First-principles data

DFT (r2SCAN) gives C₃Ta₂Ti (space group Immm) a ratio of the second-greatest to the greatest of the three principal plasma energies of 0.98, a share of sunlight that a flat surface absorbs of 42 %, a transmittance of daylight through a film 10 nm thick of 49 %, a plasmonic quality −ε1/ε2 at 633 nm of 0.16, a reflectance at 633 nm of 43 % and a contrast of the reflectance between polarisations at 633 nm of 0 points.

r²SCAN, from the optical spectrum gives Ge₆Os₇Sc₄ (space group Im3̄m) a plasma energy of the free electrons of 2.42 eV.

r²SCAN+rVV10 gives AgCd2AlTe4 (space group I-4) a bulk modulus of 46 GPa.

DFT (r2SCAN) gives BiHo₆O₁₂ (space group R3̄) (remark: 4f moments left out) a largest atomic moment of 0.16 μB, a magnetisation of 0.04 T, a size of the spin polarisation at Fermi level of 100 % and a lead of parallel spins over the best other order of 14 meV per magnetic atom.

r²SCAN+U gives Mg2CoTa2O8 (space group C2/c) (remark: the magnetic order is undecided) a largest atomic moment of 2.62 μB, a magnetisation of 0.24 T and a lead of parallel spins over the best other order of 0.0 meV per magnetic atom.

r²SCAN, from the elastic constants gives beta-dicalcium silicate a longitudinal sound speed of a polycrystal of 7.44 km/s, a shear sound speed of a polycrystal of 4.12 km/s and a Debye temperature from the elastic constants of 589 K.

DFT (r2SCAN) predicts that the FeO₄SmSr (001) surface (space group I4mm) (remark: may be polar) has a surface energy of 1.07 J/m².

DFT (r2SCAN) predicts that NbO(AsO4) (space group Cc) has a formation energy of -2.11 eV per atom.

phonons alone in PBEsol, with the spins held in order, at 300 K gives Th2Zn17-type Sm2Fe15Al2 (space group R-3m) (remark: relaxed again to a volume 10% smaller than its try's) a phonon-limited mean free path of electrons at 300 K of 2.3 nm and a phonon-limited resistivity at 300 K of 89.60 μΩ cm.

G₀W₀@r²SCAN gives O3-NaO₂Sc a calculated excess of the least direct gap over the band gap by G0W0, before the exciton of 0.70 eV.

DFT (r2SCAN) gives alpha-quartz-type beryllium fluoride a shear modulus of 25 GPa and a Young's modulus of 56 GPa.

DFT (r2SCAN) gives B₄CaTa (space group Pbam) a ratio of the second-greatest to the greatest of the three principal plasma energies of 0.82, a share of sunlight that a flat surface absorbs of 56 %, a transmittance of daylight through a film 10 nm thick of 33 %, a plasmonic quality −ε1/ε2 at 633 nm of 0.00, a reflectance at 633 nm of 39 % and a contrast of the reflectance between polarisations at 633 nm of 11 points.

Boltzmann equation in r²SCAN, with B's mass set to 1 predicts that FeB2 (space group Pnma) (temperature: 300, mass of: B, mass: 1.0) has a share of the lattice thermal conductivity that is tunnelling between modes at 300 K by the Boltzmann equation in r2SCAN, with one element's mass changed of 0.01 %, a share of the heat-carrying phonons' scattering that is by four-phonon collisions at 300 K by the Boltzmann equation in r2SCAN, with one element's mass changed of 1.8 %, a free path beyond which half of the heat is carried at 300 K by the Boltzmann equation in r2SCAN, with one element's mass changed of 575.2 nm, a lattice thermal conductivity along a at 300 K by the Boltzmann equation in r2SCAN, with one element's mass changed of 377.15 W/(m K), a lattice thermal conductivity along b at 300 K by the Boltzmann equation in r2SCAN, with one element's mass changed of 393.78 W/(m K) and a lattice thermal conductivity along c at 300 K by the Boltzmann equation in r2SCAN, with one element's mass changed of 370.84 W/(m K).

DFT (r2SCAN) predicts that B₃O₆Sb (space group C2) has a magnetic moment of 0.00 μB per atom.

In the lab, NiSi (Pnma) shows a formation enthalpy of -20.6 kcal/mol (298 K). DFT (r2SCAN) predicts that B2 NiSi (space group Pm-3m) has a formation energy of -0.23 eV per atom.

phonons at Γ and the response to a field (r²SCAN) gives SrMg2P2 (space group P-3m1) a static permittivity, as AMSET was given it of 12.7 and a polar phonon's effective energy of 38 meV.

DFT (r2SCAN) predicts that HfLaPd₆ (space group Fm3̄m) has a calculated band gap of 0.00 eV.

r²SCAN+rVV10 gives chalcopyrite ZnSiAs2 (space group I-42d) a bulk modulus of 80 GPa.

DFT (r2SCAN) predicts that Ag₄Zn₂Zr₃ (space group I4/mmm) has a shear modulus of 30 GPa and a Young's modulus of 81 GPa.

DFT (r2SCAN) predicts that CoIn₈ (space group P4/nbm) (remark: the magnetic order is undecided) has a largest atomic moment of 1.09 μB, a magnetisation of 0.05 T, a size of the spin polarisation at Fermi level of 11 % and a lead of parallel spins over the best other order of 1 meV per magnetic atom.

DFT (r2SCAN) gives CdZnTe2 (space group I-42d) a shear modulus of 19 GPa and a Young's modulus of 50 GPa.

r²SCAN+rVV10 predicts that Lu3CuGeSe7 (space group P63) has a magnetic moment of 0.00 μB per atom.

r²SCAN+rVV10 predicts that the (111) surface of CrB-type YGe (space group Cmcm) has a surface energy of 1.19 J/m².

DFT (r2SCAN) predicts that C14 Fe₂Mo has a formation energy of 0.14 eV per atom.